DFT results

| formula | space group | system | theory | remark | result |
|---|---|---|---|---|---|
| CuSbS2 (copper antimony disulfide) | P-1 | Ni atom occupying a Cu lattice site (Ni_Cu) (2-fold site), 1/8 substitution | LDA | doubtful: it includes the strain energy of another functional's geometry | ΔE_sub 0.1 eV |
| Al2O6PbZr | R3 | neutral Zr antisite on the Pb site (Zr_Pb), 70-atom simulation cell, with respect to the elemental phases | r2SCAN+rVV10 | - | defect formation enthalpy ΔH_f -1.4 eV |
| CaIn2Pd | Cmcm | - | vdW-DF3-opt1 | - | N(E) within ~0.2 eV of E_F 0.418 states/eV per atom |
| W3Mo3Ni2 | P4mm | neutral Ni-on-Mo antisite (next to 6 Mo, 4 Ni and 2 W), 32-atom cell, from the pure elements | r2SCAN | - | defect formation enthalpy ΔH_f -0.2 eV |
| CoPSc | Pnma | - | MACE-MPA-0 (machine-learned potential) | - | atomic volume 13 Å³ per atom |
| GaInSe3 | P2_1/m | two-dimensional (2D) nanosheet, 3-layer stack | HSE12 | - | computed E_g (direct) 2.146 eV |
| In3Mg3NiRh2 (10-10) surface | P-62m | slab thickness = 6.5 Å | r2SCAN | - | average nearest-neighbor distance ⟨d_NN⟩ 2.664 Å; height difference between the highest and lowest nuclei in the film 5.159 Å; minimum interatomic distance 2.639 Å |
| Au4CuGa3La2 | P-4m2 | Pd atom occupying an Au lattice site (Pd_Au) (site 3 of 3), 12.5% Pd doping | v2-sregTM | - | N(E) within ~0.4 eV of E_F 0.603 states/eV per atom |
| As3BiS6 | P2_1/m | two-dimensional (2D) nanosheet, 1-layer slab | r2SCAN+D3(BJ) | - | energy of cleavage 0.4 J/m^2 |
| CoIr2Pt (11-20) surface | R3m | slab thickness = 8.1 Å | PBEsol | - | N(E) within ~0.2 eV of E_F 1.367 states/eV per atom; spin polarisation near the Fermi level -13.95 %; maximum local spin moment 1.944 μB |
| ClF6K (11-20) surface | R-3 | slab thickness = 3.7 Å | r2SCAN | - | average nearest-neighbor distance ⟨d_NN⟩ 1.913 Å; height difference between the highest and lowest nuclei in the film 2.596 Å; minimum interatomic distance 1.783 Å |
| Ag3Al (100) surface | C2/m | slab thickness = 6.0 Å | EAM (force field) | - | surface formation energy 1.0 J/m^2 |